Simulation summary

At the optB86b-vdW on r2SCAN geometries level, vacancy-mediated Cd diffusion in cubic NiAl [Pm-3m] (on Al's site, paired with a vacancy of Al) (remark: not checked against measurements; an upper bound; activation energies built on it missed their lab check) shows a migration barrier in all three dimensions of 1.96 eV and an E_saddle,max (solute hops) − E_min (solute–vacancy pair) of 1.65 eV.
At the harmonic transition-state theory on r2SCAN+rVV10//rev-vdW-DF2 level, the reaction Ir(C2H4)2(Cp)* → Ir(cyclo[CCHCHCHCH])(C2H4)2* + H* on Ir(111) precovered with 5.6 NH per nm² (1.61 nm² cell) (remark: the same calculation in rev-vdW-DF2 missed its lab check on clean surfaces' barriers; the layer rearranges into a lower form than its reference; counts from the reactant's rearranged layer; the search may have missed a lower arrangement of the layer; may be too fast, as any rise to the separated fragments isn't counted) shows a log10 of the forward rate coefficient in s⁻¹ at 200 °C of 8.5, a log10 of the forward rate coefficient in s⁻¹ at 300 °C of 9.2 and a log10 of the forward rate coefficient in s⁻¹ at 400 °C of 9.6.
According to r2SCAN+rVV10, the ligand transfer Cl* + SiI(CH3)3 → I* + SiCl(CH3)3, which hands I to a top Cu atom (originally bonded to 3 Cl) on CuCl surface with (110) orientation (1.60 nm² cell) (remark: the whole slab distorted, so it may not be the real surface) has a r(I–Cu) for the newly formed bond, product of 2.55 Å.
According to GGA-PBEsol, the band of the symmetric C-H stretch of CH3 bonded to N (2 modes per cell) at the reacting site before the step O-H* + (O)2Hf(NEtMe)2* → (O)3Hf(NEtMe)* + HNEtMe (earlier: Hf(NEtMe)4 binds at O-H and loses NEtMe as HNEtMe, then the grafted group loses NEtMe as HNEtMe to another O-H) on amorphous SiO2 with 4.1 OH per nm² (1.5 nm² cell) (remark: such values missed their lab check in r2SCAN+rVV10; one small patch, and a learned potential made the glass) has a harmonic freq. (intensity-weighted avg.) of 2882 cm^-1.
At the BEEF-vdW + harmonic transition-state theory on rescaled rev-vdW-DF2 geometries and vibrations level, F diffusion from a deeper to a shallower site at Si/Ti-terminated Ti5Si3(0001) (the most weakly bound atom of an adsorbed layer of 10.4 F atoms/nm² (5 per cell), with the others left on the surface, from its most stable site 2.15 to 4.3 Å deep to that up to 2.15 Å deep) (remark: not checked against measurements) shows a log₁₀(k/s⁻¹) at 200 °C of 1.9, a log₁₀(k/s⁻¹) at 300 °C of 3.8 and a log₁₀(k/s⁻¹) at 400 °C of 5.1.
At the G0W0@ωB97X-D3(BJ)//ωB97X-D3(BJ) level, gaseous CoCl2(NHMe2) (name: dichloro(dimethylamine)cobalt) (remark: not checked against measurements) shows a vertical ionization energy from occupied level 19 (counted from the HOMO, degenerate levels as one) of 14.6 eV, a vertical ionization energy from occupied level 20 (counted from the HOMO, degenerate levels as one) of 15.1 eV, a vertical ionization energy from occupied level 21 (counted from the HOMO, degenerate levels as one) of 15.3 eV, a vertical ionization energy from occupied level 22 (counted from the HOMO, degenerate levels as one) of 16.6 eV, a vertical ionization energy from occupied level 23 (counted from the HOMO, degenerate levels as one) of 17.2 eV and a vertical ionization energy from occupied level 24 (counted from the HOMO, degenerate levels as one) of 17.3 eV.
According to transition-state theory with Eckart tunneling on ωB97M-V//ωB97X-D3(BJ), the gas-phase silylation MoH2(EtCp)2 + SiH4 → MoH(EtCp)2(SiH3) + H2 (remark: not checked against measurements) has a log10 of the bimolecular rate constant in cm³/(molecule·s) at 100 °C (high-pressure limit) of -42.8, a log10 of the bimolecular rate constant in cm³/(molecule·s) at 200 °C (high-pressure limit) of -36.8, a log10 of the bimolecular rate constant in cm³/(molecule·s) at 300 °C (high-pressure limit) of -32.8 and a log10 of the bimolecular rate constant in cm³/(molecule·s) at 400 °C (high-pressure limit) of -30.0.
At the one-shot HSE06 on r2SCAN+rVV10 orbitals and geometries level, a freestanding HfO2 membrane with (100) faces and 6 cation layers, derived from the polar oIII polymorph (Pca2_1) (polar axis c, 1×2 cell, bare, doped with 1 Ta for Hf and 1 N for O per 51 Å² cell, dopants in the outermost cation layer) (remark: not checked against measurements; the k-mesh can miss a band edge) shows an IE (dopant-side face) of 8.08 eV, an ionisation energy of the far face of 8.34 eV, a χ (dopant-side surface) of 3.11 eV, an E_vac − E_CBM at the far surface of 3.37 eV and a calculated energy band gap (counting any surface states) of 4.97 eV.
At the PBEsol on HSE06 geometries level, Si-site Au in zinc blende SiC (3C polytype, charge -1, spin 1, about C3v symmetry, nucleus: Si with 4 C at 1.82 to 1.90 Å, 3.06 Å from the atom with the most spin, mean of 3 alike) (remark: the ground state is unsure; the isotropic part lacks core polarization) shows an A_iso(²⁹Si) of -4.29 MHz and a ²⁹Si dipolar hyperfine coupling T (A∥ = a_iso + 2T) of -0.44 MHz.
According to G0W0@ωB97X-D3(BJ)//ωB97X-D3(BJ), gaseous Sn(NHMe)(NEtMe) (name: (ethylmethylamido)(methylamido)tin) (remark: not checked against measurements) has a vertical ionization energy from occupied level 8 (counted from the HOMO, degenerate levels as one) of 13.8 eV, a vertical ionization energy from occupied level 9 (counted from the HOMO, degenerate levels as one) of 14.4 eV, a vertical ionization energy from occupied level 10 (counted from the HOMO, degenerate levels as one) of 14.6 eV, a vertical ionization energy from occupied level 11 (counted from the HOMO, degenerate levels as one) of 15.4 eV, a vertical ionization energy from occupied level 12 (counted from the HOMO, degenerate levels as one) of 16.1 eV and a vertical ionization energy from occupied level 13 (counted from the HOMO, degenerate levels as one) of 16.4 eV.
At the ωB97M-V//r2SCAN+rVV10 level, SiH3(NMe2) adsorbed on bare Ge(111), with adatoms and rest atoms (2×2) (coverage 0.60 per nm², intact) (remark: the same calculation in r2SCAN+rVV10 missed its lab check) shows a binding energy to the surface (negative if bound) of -0.81 eV.
According to HSE06 ΔSCF on r2SCAN+rVV10 geometries, a Cl atom (bonded to Si; one of 3 alike) of intact adsorbed Si2Cl6 on OH-terminated amorphous HfO2 (6.7 OH nm⁻²) (coverage 0.84 per nm²) (remark: not checked against measurements; one small patch, and a learned potential made the glass; at best metastable, as a reacted form is lower) has a Cl 2p3/2 binding energy minus that of Cl bonded to Si in gaseous Si2Cl6 of -2.58 eV.